Calculated properties

Crystal & Space group & Case & Functional & Result \\
\hline
MnFe3Co3 & Fmm2 & - & MEAM (force field) & Voigt–Reuss–Hill shear modulus 64.47 GPa; aggregate Young's modulus Y (VRH) 174.1 GPa; Poisson's ratio νH in the Hill approximation 0.350; longitudinal wave speed cL in a polycrystal 5.826 km s⁻¹; polycrystalline transverse sound velocity 2.798 km s⁻¹; Debye characteristic temperature from elastic data 414.9 K \\
tetragonal ordered TiIn₀.₈Ga₀.₂ & P4/mmm, No. 123 & +3% strain applied along the [110] axis & DFT-r2SCAN & cell parameter a 2.977 angstrom; lattice parameter c 20.86 angstrom; theoretical density 6.907 g cm⁻³; mean nearest-neighbour distance 2.903 angstrom; smallest first-neighbour distance of titanium 2.745 angstrom; d_max from Ti to its first coordination shell 3.068 angstrom \\